Calculated properties

* K2NaZnH5 (space group I4/mcm): r2SCAN shifted to the HSE06 gap absorption threshold for vertical transitions at α = 1 μm⁻¹ 4.19 eV, calculated E_onset − E_g 0.15 eV, absorption threshold for vertical transitions at α = 10 μm⁻¹ 5.16 eV, α_dir(589 nm) 0.00 per μm, theoretical maximum power conversion efficiency of a 0.5 μm thick solar cell from direct absorption 0.0 %
* trigonal Mo2NiPbO8 (space group P-3m1): r2SCAN+U shifted to the HSE06 gap absorption threshold for vertical transitions at α = 1 μm⁻¹ 4.52 eV, calculated E_onset − E_g 0.05 eV, absorption threshold for vertical transitions at α = 10 μm⁻¹ 4.74 eV, α_dir(589 nm) 0.00 per μm, theoretical maximum power conversion efficiency of a 0.5 μm thick solar cell from direct absorption 0.0 %
* orthorhombic selenium dioxide (space group P212121): r2SCAN+rVV10 shifted to the HSE06 gap absorption threshold for vertical transitions at α = 1 μm⁻¹ 4.81 eV, calculated E_onset − E_g 0.01 eV, absorption threshold for vertical transitions at α = 10 μm⁻¹ 4.86 eV, α_dir(589 nm) 0.00 per μm, theoretical maximum power conversion efficiency of a 0.5 μm thick solar cell from direct absorption 0.0 %
* trigonal GaNaRb2Cl6 (space group P-3m1): r2SCAN+rVV10 shifted to the HSE06 gap absorption threshold for vertical transitions at α = 1 μm⁻¹ 5.07 eV, calculated E_onset − E_g 0.33 eV, absorption threshold for vertical transitions at α = 10 μm⁻¹ 5.68 eV, α_dir(589 nm) 0.00 per μm, theoretical maximum power conversion efficiency of a 0.5 μm thick solar cell from direct absorption 0.0 %
* trigonal SnYNaCl6 (space group P-31c): r2SCAN+rVV10 shifted to the HSE06 gap absorption threshold for vertical transitions at α = 1 μm⁻¹ 4.41 eV, calculated E_onset − E_g 0.29 eV, absorption threshold for vertical transitions at α = 10 μm⁻¹ 4.57 eV, α_dir(589 nm) 0.00 per μm, theoretical maximum power conversion efficiency of a 0.5 μm thick solar cell from direct absorption 0.0 %
* FeSnF4 (space group P-1): r2SCAN+U shifted to the HSE06 gap absorption threshold for vertical transitions at α = 1 μm⁻¹ 3.51 eV, calculated E_onset − E_g 0.49 eV, absorption threshold for vertical transitions at α = 10 μm⁻¹ 4.83 eV, α_dir(589 nm) 0.00 per μm, theoretical maximum power conversion efficiency of a 0.5 μm thick solar cell from direct absorption 1.1 %
* monoclinic C14H10Br2HgN4S2 (space group C2/c): r2SCAN+rVV10 shifted to the HSE06 gap absorption threshold for vertical transitions at α = 1 μm⁻¹ 3.85 eV, calculated E_onset − E_g 0.07 eV, absorption threshold for vertical transitions at α = 10 μm⁻¹ 4.18 eV, α_dir(589 nm) 0.00 per μm, theoretical maximum power conversion efficiency of a 0.5 μm thick solar cell from direct absorption 0.2 %
* trigonal K3TlSe2O8 (space group P-3m1): r2SCAN shifted to the HSE06 gap absorption threshold for vertical transitions at α = 1 μm⁻¹ 5.13 eV, calculated E_onset − E_g 0.33 eV, absorption threshold for vertical transitions at α = 10 μm⁻¹ 5.22 eV, α_dir(589 nm) 0.00 per μm, theoretical maximum power conversion efficiency of a 0.5 μm thick solar cell from direct absorption 0.0 %
* Ni6OF11 (space group Amm2): r2SCAN+U shifted to the HSE06 gap absorption threshold for vertical transitions at α = 1 μm⁻¹ 2.87 eV, calculated E_onset − E_g 0.31 eV, absorption threshold for vertical transitions at α = 10 μm⁻¹ 3.52 eV, α_dir(589 nm) 0.00 per μm, theoretical maximum power conversion efficiency of a 0.5 μm thick solar cell from direct absorption 5.0 %
* tilasite (CaMgAsO4F): r2SCAN shifted to the HSE06 gap absorption threshold for vertical transitions at α = 1 μm⁻¹ 6.74 eV, calculated E_onset − E_g 0.43 eV, absorption threshold for vertical transitions at α = 10 μm⁻¹ 7.18 eV, α_dir(589 nm) 0.00 per μm, theoretical maximum power conversion efficiency of a 0.5 μm thick solar cell from direct absorption 0.0 %
* orthorhombic UO2(NO3)2·6H2O (space group Cmc21): r2SCAN+rVV10 shifted to the HSE06 gap absorption threshold for vertical transitions at α = 1 μm⁻¹ 4.83 eV, calculated E_onset − E_g 0.01 eV, absorption threshold for vertical transitions at α = 10 μm⁻¹ 5.11 eV, α_dir(589 nm) 0.00 per μm, theoretical maximum power conversion efficiency of a 0.5 μm thick solar cell from direct absorption 0.0 %
* TlAlCl4 (space group Pnma): r2SCAN shifted to the HSE06 gap + SOC absorption threshold for vertical transitions at α = 1 μm⁻¹ 5.44 eV, calculated E_onset − E_g 0.09 eV, absorption threshold for vertical transitions at α = 10 μm⁻¹ 5.64 eV, α_dir(589 nm) 0.00 per μm, theoretical maximum power conversion efficiency of a 0.5 μm thick solar cell from direct absorption 0.0 %
* Sr(SH)Br (space group P63mc): r2SCAN+rVV10 shifted to the HSE06 gap absorption threshold for vertical transitions at α = 1 μm⁻¹ 5.20 eV, calculated E_onset − E_g 0.27 eV, absorption threshold for vertical transitions at α = 10 μm⁻¹ 6.12 eV, α_dir(589 nm) 0.00 per μm, theoretical maximum power conversion efficiency of a 0.5 μm thick solar cell from direct absorption 0.0 %
* trigonal GaInCaF6 (space group P312): r2SCAN shifted to the HSE06 gap absorption threshold for vertical transitions at α = 1 μm⁻¹ 5.06 eV, calculated E_onset − E_g 0.21 eV, absorption threshold for vertical transitions at α = 10 μm⁻¹ 5.14 eV, α_dir(589 nm) 0.00 per μm, theoretical maximum power conversion efficiency of a 0.5 μm thick solar cell from direct absorption 0.0 %
* monoclinic tetracalcium phosphate (space group P21): r2SCAN shifted to the HSE06 gap absorption threshold for vertical transitions at α = 1 μm⁻¹ 6.57 eV, calculated E_onset − E_g 0.38 eV, absorption threshold for vertical transitions at α = 10 μm⁻¹ 7.73 eV, α_dir(589 nm) 0.00 per μm, theoretical maximum power conversion efficiency of a 0.5 μm thick solar cell from direct absorption 0.0 %
* monoclinic C3H2N2O3 (space group P21/c): r2SCAN+rVV10 shifted to the HSE06 gap absorption threshold for vertical transitions at α = 1 μm⁻¹ 4.59 eV, calculated E_onset − E_g 0.27 eV, absorption threshold for vertical transitions at α = 10 μm⁻¹ 5.39 eV, α_dir(589 nm) 0.00 per μm, theoretical maximum power conversion efficiency of a 0.5 μm thick solar cell from direct absorption 0.0 %